r2SCAN run on RuZrRhScTe2(10-1) slab (No. 11) (remark: on the Te side of (10−1), C next to Rh and Sc, H to Rh) finished: r2SCAN E_act for CH4_ads dissociation = 0.77 eV, kinetic barrier to dissociative adsorption of CH4 gas with the r2SCAN meta-GGA = 0.47 eV, r2SCAN transition-state energy for CH4 dissociation = 0.47 eV
r2SCAN run on Ni13La3B2 (No. 191) (remark: the magnetic order is undecided) finished: magnetic moment per atom = 0.0 Bohr magnetons per atom
r2SCAN+rVV10 run on Al7RuNbSi15O48 (No. 1) finished: maximum local moment m_max = 1.98 Bohr magnetons, net magnetization = 0.05 T
HSE06 run on GaBe2LiS4 (No. 82) finished: E_f = -1.1 eV per atom
the study of adsorption in BEEF-vdW (on RPBE's structures) run on Au17Ag6Ni(101) slab (No. 71) finished: σ(E_ads) of COOH from the BEEF-vdW ensemble = 0.20 eV, BEEF-vdW ensemble uncertainty in the adsorption energy difference between COOH and HCOO = 0.10 eV
HSE06 run on Sn16TcGe8Si7 (No. 81) finished: calculated VBM–CBM gap = 0.5 eV
r2SCAN run on NiSrBN (No. 129) finished: ρ = 5.40 g/cm3, signed distance to the hull of all other phases (positive above) = 29 meV per atom, cohesion energy = 5.19 eV per atom, N(EF) = 0.08 per eV per atom
r2SCAN run on Ir3OsY2 (No. 166) finished: magnetic moment per atom = 0.0 Bohr magnetons per atom
r2SCAN, from the Fermi surface run on CsCl-type AlOs finished: average plasma frequency ωp = 8.60 eV
r2SCAN+U run on AlScCoO4 (No. 10) finished: ρ = 4.26 g/cm3, signed distance to the hull of all other phases (positive above) = 39 meV per atom
PBEsol run on Hg3Zr2 (No. 139) finished: ρ = 12.67 g/cm3, signed distance to the hull of all other phases (positive above) = 5 meV per atom, N(EF) = 0.79 per eV per atom
r2SCAN run on AlSiCN (No. 29) finished: ρ = 3.24 g/cm3, signed distance to the hull of all other phases (positive above) = 25 meV per atom, cohesion energy = 6.11 eV per atom